DFT results

Within DFT (r2SCAN), Ba2Pt6InGe (space group C2/m) is found to have a quadrupole coupling size (In) of 412 MHz, a highest NQR line (In) of 68.5 MHz, a field gradient Vzz (Ge) of -9.10 ×10²¹ V/m², a field gradient's asymmetry (Ge) of 0.40, a quadrupole coupling size (Ge) of 43.1 MHz and a highest NQR line (Ge) of 7.09 MHz.
La3Rh4Zn7 (space group C2/m) was studied in DFT (r2SCAN), where its mean Bader charge (La) equals 1.44 e, its mean Bader charge (Rh) equals -1.07 e and its mean Bader charge (Zn) equals 0.00 e.
TiCo3B2 (space group P6/mmm) was studied in DFT (r2SCAN), where its field gradient Vzz (Ti) equals -2.27 ×10²¹ V/m², its field gradient's asymmetry (Ti) equals 0.00, its quadrupole coupling size (Ti) equals 13.6 MHz, its highest NQR line (Ti) equals 2.91 MHz, its field gradient Vzz (Co) equals 3.66 ×10²¹ V/m² and its field gradient's asymmetry (Co) equals 0.04.
Within DFT (r2SCAN), TaZn12 (space group I4/mmm) is found to have a states at Fermi level with spin-orbit coupling of 0.20 per eV per atom and a cohesive energy with spin-orbit coupling of 1.91 eV/atom.
Sr2AgAu3As4 (space group P-4m2) was studied in DFT (r2SCAN), where its states at Fermi level with spin-orbit coupling equals 0.36 per eV per atom.
BaRhAuSb2 (space group P4/nmm) was studied in r2SCAN+rVV10, where its electrons per atom (filled shells, Ba 5p) equals 6.0, its band centre from the Fermi level (filled shells, Ba 5p) equals -13.37 eV, its electrons per atom (filled shells, Rh 4d) equals 8.5, its band centre from the Fermi level (filled shells, Rh 4d) equals -2.52 eV, its electrons per atom (filled shells, Au 5d) equals 9.7 and its band centre from the Fermi level (filled shells, Au 5d) equals -4.59 eV.
AuBi (space group Cmcm) was studied in DFT (r2SCAN) (remark: elastically unstable), where its density equals 13.9 g/cm³.
Within DFT (r2SCAN), Ir4PdAl5 (space group P4/mmm) is found to have a unscreened plasma energy of free electrons of 4.59 eV, a least unscreened plasma energy over polarisations of 4.23 eV, a plasmonic quality −ε1/ε2 at 633 nm of 0.21, a sunlight absorbed by an opaque piece of 45 %, a daylight through a 10 nm film of 39 % and a mean interband ε2 from 800 to 2500 nm of 30.
Within r2SCAN+rVV10, PuTe (space group Fm-3m) is found to have a plasma frequency of 2.07 eV, a rms Fermi velocity of 2.05 ×10⁵ m/s and a resistivity times mean free path of 28.0 ×10⁻¹⁶ Ω m².
Within DFT (r2SCAN), LaPdGa3 (space group I-4m2) is found to have a quadrupole coupling size (Pd) of 53.0 MHz and a highest NQR line (Pd) of 15.9 MHz.
C15H18Cl2O3 (space group P-1) was studied in hybrid DFT (HSE06), where its calculated band gap equals 5.2 eV.
HoTmAg2Te4 (space group Cmm2) was studied in r2SCAN+rVV10, where its electron density of states mass equals 0.89 m_e, its effective density of conduction states at 300 K equals 2.1e+19 per cm³, its distance to the next conduction band equals 0.07 eV, its hole mass equals 0.43 m_e, its hole density of states mass equals 0.42 m_e and its effective density of valence states at 300 K equals 6.7e+18 per cm³.
Ba2NiAuAs2 (space group P-6m2) was studied in r2SCAN+rVV10, where its permittivity at 633 nm (ε1) equals 2.8 and its permittivity at 633 nm (ε2) equals 8.3.
Within DFT (r2SCAN), TiAl2Si (space group I4/mmm) is found to have an absorption of a small sphere in water (400 to 700 nm) of 8.7 μm²/μm³ and an absorption of a small sphere in water (700 to 1350 nm) of 3.4 μm²/μm³.
Within DFT (r2SCAN), Fe3Rh5 (space group Cmmm) is found to have a nearest neighbours (Fe–Rh) of 2.49 Å and a nearest neighbours (Rh–Rh) of 2.63 Å.
Within DFT (r2SCAN), Pd12InSb3 (space group P4/mmm) is found to have a nearest neighbours (Pd–Sb) of 2.78 Å, a nearest neighbours (Pd–Pd) of 2.81 Å and a nearest neighbours (Pd–In) of 2.84 Å.
ordered CaMg0.75Zn0.25 (space group P4/mmm) was studied in DFT (r2SCAN), where its volume equals 29 Å³/atom.
Na3Ca(CO3)(PO4) (space group P2_1/m) was studied in DFT (r2SCAN), where its mean Bader charge (Na) equals 0.89 e, its mean Bader charge (Ca) equals 1.63 e, its mean Bader charge (C) equals 2.33 e, its mean Bader charge (P) equals 3.86 e and its mean Bader charge (O) equals -1.50 e.
Within DFT (r2SCAN), Ta2Ru3Pd3 (space group Pmmm) is found to have a shear modulus of 136 GPa, a Young's modulus of 349 GPa, a Poisson ratio of 0.28, a density of 13.8 g/cm³, a hydrostatic bulk modulus of 265 GPa and a universal anisotropy index of 0.57.
Ag2In2GeO6 (space group C2/m) was studied in DFT (r2SCAN), where its distance to the next valence band equals 0.93 eV.
Ca2GdOsO6 (space group C2/m) was studied in DFT (r2SCAN), where its distance to the next valence band of its spin equals 0.08 eV.
orthorhombic KCaF3 (space group Pnma) was studied in DFT (r2SCAN), where its bulk modulus equals 53 GPa.
BaAu2ZnIn (space group I-4m2) was studied in DFT (r2SCAN), where its volume equals 25 Å³/atom.
Cs2Hg3Br8 (space group C2/m) was studied in r2SCAN+rVV10, where its electron density of states mass equals 0.61 m_e, its effective density of conduction states at 300 K equals 1.2e+19 per cm³, its distance to the next conduction band equals 0.60 eV, its hole mass equals 3.0 m_e, its hole density of states mass equals 6.8 m_e and its effective density of valence states at 300 K equals 4.4e+20 per cm³.
RbTb2Ag3Te5 (space group Cmcm) was studied in hybrid DFT (HSE06) (remark: 4f levels left out), where its calculated band gap equals 1.5 eV.
Within r2SCAN+rVV10, face-centered cubic Kr is found to have a shear modulus of 2.7 GPa, a Young's modulus of 6.6 GPa, a Poisson ratio of 0.25, a density of 3.21 g/cm³, a hydrostatic bulk modulus of 4.4 GPa and a universal anisotropy index of 1.0. In the lab, it shows a density of 2.801 g/cm³ (solid, solid at the melting point) and a bulk modulus of 3.6 GPa (fcc, low temperature).
ScRuIn2 (space group Cmcm) was studied in DFT (r2SCAN), where its mean Bader charge (Sc) equals 1.50 e, its mean Bader charge (Ru) equals -1.24 e and its mean Bader charge (In) equals -0.13 e.
Sr2Ga3Al4Si (space group P-4m2) was studied in DFT (r2SCAN), where its field gradient Vzz (Sr) equals 1.45 ×10²¹ V/m², its field gradient's asymmetry (Sr) equals 0.47, its quadrupole coupling size (Sr) equals 10.7 MHz, its highest NQR line (Sr) equals 1.75 MHz, its field gradient Vzz (Si) equals -3.59 ×10²¹ V/m² and its field gradient's asymmetry (Si) equals 0.00.
Within DFT (r2SCAN), Sr2WN3 (space group C2/c) is found to have an energy of formation of -1.0 eV/atom.
Within r2SCAN+rVV10, Na3Sr3GaP4 (space group P63mc) is found to have a bulk modulus of 42 GPa.
Sr3Ni4Zn4 (space group I-43m) was studied in DFT (r2SCAN), where its absorption of a small sphere in water (400 to 700 nm) equals 28 μm²/μm³ and its absorption of a small sphere in water (700 to 1350 nm) equals 6.0 μm²/μm³.
CaCu6Sn6 (space group Immm) was studied in DFT (r2SCAN), where its plasma frequency equals 4.89 eV, its rms Fermi velocity equals 7.55 ×10⁵ m/s, its resistivity times mean free path equals 16.5 ×10⁻¹⁶ Ω m², its lowest plasma frequency equals 3.89 eV, its highest plasma frequency equals 5.42 eV and its resistivity times mean free path along best axis equals 13.6 ×10⁻¹⁶ Ω m².